With r2SCAN+rVV10, we obtain for a gain peak (mostly the antisymmetric N-C stretch of CH2 bonded to C and N) in the infrared difference spectrum (after less before, reacting groups only, field normal to the surface, 20 cm-1 line width) of the step O-H* + SiMe3(NC4H8) → O-SiMe2(NC4H8)* + CH4 on α-cristobalite SiO2(101) with a single-silanol density of 4.9 nm⁻² (supercell cross-section 1.6 nm²) (remark: not checked against measurements; the product may have lower forms) an infrared intensity gained (per cell, as that of one line of the same height) of 21 km/mol.
Calculations on a gain peak (mostly the symmetric stretch of H bonded to B and Si) in the infrared difference spectrum (after less before, reacting groups only, field normal to the surface, 20 cm-1 line width) of the step B2H6(g) → BH3* + BH3(g) (at the two atoms of one dimer (bare Si and bare Si)) on Si(001)-2×1 with adsorbed H on all spectator sites (supercell cross-section 2.4 nm²) with r2SCAN+rVV10 (remark: not checked against measurements; the product may have lower forms) yield an infrared intensity gained (per cell, as that of one line of the same height) of 5.2 km/mol.
With r2SCAN+rVV10, we obtain for a gain peak (mostly the O-H stretch of hydrogen-bonded OH bonded to two Zn) in the infrared difference spectrum (after less before, reacting groups only, field normal to the surface, 20 cm-1 line width) of the step O-MoO2Cl* + H2O → O-MoO2(OH)* + HCl (earlier: MoO2Cl2 binds at O-H and loses Cl as HCl) on amorphous InGaZnO4 with 6.9 OH/nm² (supercell cross-section 1.2 nm²) (remark: not checked against measurements; one small patch, and a learned potential made the glass; the product may have lower forms) an infrared intensity gained (per cell, as that of one line of the same height) of 1.8 km/mol.